We ran UppASD on FeNiLaCaO6 (#7) and found that its Curie temperature from spin Monte Carlo simulations is 1234 K.